DFT results

Calculations on one H2 molecule on free-standing graphene with a divacancy whose 4 rim atoms each carry one H with RPBE-D3(0) on r2SCAN+rVV10 geometries (remark: r2SCAN+rVV10 missed its lab check on the few such cases measured; partly strain, at r2SCAN+rVV10's lattice constant) yield a permeation transition-state energy relative to the gas phase of 2.31 eV and an energy barrier Eb for crossing the membrane from the physisorption well of 2.39 eV. Calculations on one HF molecule on free-standing monolayer 1H-MoS2 with a vacancy of one Mo and three of its S neighbours (cut from the upper face) with r2SCAN+rVV10 (remark: r2SCAN+rVV10 missed its lab check on the few such cases measured; the defect has reconstructed, with an atom moved to another site; one such state, which may not be the lowest) yield a dissociative adsorption energy E_ads,diss, referenced to the gas-phase molecule of -0.57 eV. With rev-vdW-DF2 on r2SCAN+rVV10 geometries, we obtain for one O2 molecule on free-standing monolayer h-BN with a ten-atom hole (two fused rings) whose 8 rim atoms each carry one H (the relaxed defect's two sides differ, and one is called the upper) (remark: r2SCAN+rVV10 missed its lab check on the few such cases measured; the molecule can also react with the sheet; partly strain, at r2SCAN+rVV10's lattice constant) a permeation transition-state energy relative to the gas phase of 0.037 eV and a translocation barrier from the upper-side physisorption well of 0.144 eV. Calculations on one N2 molecule on free-standing monolayer 1H-WS2 with a through-sheet S divacancy formed by the nearest top and bottom S vacancies with rev-vdW-DF2 on r2SCAN+rVV10 geometries (remark: r2SCAN+rVV10 missed its lab check on the few such cases measured; one such state, which may not be the lowest) yield a dissociative adsorption energy E_ads,diss, referenced to the gas-phase molecule of -2.39 eV.